formula, space group, case, functional, remark, result
Zn3MgSr4, Pmm2, "hafnium dopant on a strontium site (HfSr) (next to 2 Mg and 5 Zn), 1 out of 16", r2SCAN meta-GGA, -, substitution energy E_sub 1.47 eV
Co2AsO4Cl, P21/m, "Ge substituting for As, 1 in 4", GGA-PBEsol, -, substitution energy E_sub -0.85 eV
AgAu2, I4/mmm, "lithium dopant on a silver site (LiAg), 1 out of 9", r2SCAN+SOC, doubtful: it includes the strain energy of another functional's geometry, substitution energy E_sub -1.00 eV
AlRuLa2O6 (11-20) surface, R-3, film thickness 8.3 Å, HSE06 hybrid DFT, -, electron affinity χ 3.26 eV